DFT results

Task: estimate the r2SCAN+rVV10 result for MoOCl4 on trimethylsilylated α-cristobalite SiO2(101) (2.4 OSiMe3 and 2.4 OH per nm²) (0.61 intact molecules per nm²) (remark: one of several forms of this termination).
Answer: d_min(Mo_ads···H_surf), nonbonded 2.90 Å, maximum change in Mo–Cl bond length upon adsorption 0.010 Å and maximum change in Mo–O bond length upon adsorption 0.002 Å

Task: estimate the B3LYP-D4/C-PCM result for the intermediate in the aqueous oxidation of the Si-H bond of Si(SiH3)3-H (a cluster model of silicon) by H2O2 (3 further explicit waters, etchant at 1 mol/L, multistep oxidation; at this point: adduct).
Answer: Si-H bond distance (bond to the leaving group) 1.495 Å, Si-O bond length (entering group) 2.154 Å and angle between the newly formed bond and the leaving-group bond 81 deg

Q: What does r2SCAN on r2SCAN+rVV10 geometries give for a Hf atom (bonded to 4 Cl, and to O of the surface) of intact adsorbed HfCl4 on TiN(111) with a mixed O/OH termination (O:OH = 2:1) filling all sites of the next N layer (1.08 nm⁻² coverage) (remark: an idealized termination)?
A: The ground-state Bader charge of Hf is 2.43 e, the Bader charge of Hf with the core hole (hole charge included) is 2.27 e and the increase in the adsorbate's Bader electron population with the core hole (an overestimate of the charge transfer) is 0.83.

Q: What does DD-RSH-CAM give for a calcium-for-aluminum substitution in zinc-blende aluminum arsenide (remark: a charge may not be stable; this method missed its lab check on levels)?
A: The no-phonon line energy for electron trapping by the defect in charge state 0 is 1.66 eV, the E_rel (e⁻ capture at q = 0) is 0.38 eV, the average phonon energy ⟨ħω⟩ for electron trapping at a defect of charge 0 is 27 meV, the classical energy barrier to non-radiative electron capture by the defect in charge state 0 is 1.09 eV, the Eem (radiative e⁻ capture, initial charge 0) is 1.28 eV and the PL FWHM (300 K, electron capture, initial charge 0) is 0.34 eV.

Q: What does DFT (LDA) give for tetragonal P42/nmc HfO2 with Sc substituting 6.25% of the cation sites and charge-compensating vacancies on 1.56% of the O sites (Hf30Sc2O63 SQS supercell, one configuration, matched to the polar phase's (111) plane at 0% biaxial strain, own lowest-energy orientation) (remark: not checked against measurements; the tetragonal cell is distorted, and is tetragonal only on average)?
A: The tr(ε∞)/3 is 5.12.

Task: estimate the PBE0-D3(BJ)//ωB97X-D3(BJ) result for the gas-phase dissociative electron attachment e⁻ + SO2Br2 → SO2Br⁻ + Br (remark: not checked against measurements).
Answer: 0 K thermochemical limit for the reaction -2.13 eV

Task: estimate the DFT-r2SCAN result for Ti_Mo at the unstable stacking fault along the 1/2[1-11] slip path on (110) in cubic molybdenum (Im-3m, No. 229).
Answer: QTAIM charge of Ti in the site adjacent to the fault plane 1.17 e, nearest-neighbour distance of Ti at the site closest to the fault plane 2.74 Å, titanium Bader net charge away from the fault (bulk-like site) 1.20 e, shortest bond length of Ti in the bulk-like region away from the fault 2.742 Å and relaxation volume at a bulk-like site far from the fault plane -0.2 Å^3

Task: estimate the DFT-HSE06 result for wz-AlN:Be,Zr with 4.17% Be and 4.17% Zr as percentages of all cation sites (no applied stress, one SQS realization with cell contents Al44Be2Zr2N48, uniformly poled (one domain)) (remark: not checked against measurements).
Answer: piezoelectric tensor component e33 1.69 C/m², piezoelectric tensor component e31 -0.60 C/m², piezoelectric tensor component e15 -0.30 C/m² and clamped-film piezoelectric coefficient e31,f -1.16 C/m²

Task: estimate the scalar-relativistic r2SCAN result for an isolated Cd⁰–Ta⁰ atom pair (lowest-energy state found, with respect to the isolated atoms) (remark: not checked against measurements; lacks spin-orbit coupling, which matters here).
Answer: V(r = 1.8 Å) 9.239 eV, V(r = 2 Å) 3.919 eV, V(r = 2.2 Å) 1.394 eV, V(r = 2.4 Å) 0.231 eV, V(r = 2.6 Å) -0.292 eV and V(r = 2.8 Å) -0.429 eV

Q: What does PBEsol on HSE06 geometries give for substitutional platinum paired with interstitial hydrogen in c-silicon (charge 0, spin 1/2, about Cs symmetry, nucleus: Si with 4 Si at 2.33 to 2.36 Å, 3.91 Å from the atom with the most spin, mean of 2 alike)?
A: The Voronoi spin population of the atom is 0.035 electrons.

Q: What does DFT-PBEsol give for antiperovskite Sc3AlC (r2SCAN lattice parameters and atomic positions) (remark: its Fermi surface is small, so slight doping could change this greatly)?
A: The average carrier speed at the Fermi level is 1.92 ×10⁵ m/s.

Q: What does binary-encounter-Bethe (BEB) theory on Hartree-Fock orbitals with an ωB97M-V threshold give for gaseous SeMe (name: methylselenium) (remark: not checked against measurements)?
A: The electron-impact TICS at 70 eV is 7.25 Å², the electron-impact TICS at 100 eV is 6.79 Å², the electron-impact TICS at 200 eV is 5.10 Å², the electron-impact TICS at 500 eV is 2.86 Å² and the electron-impact TICS at 1000 eV is 1.71 Å².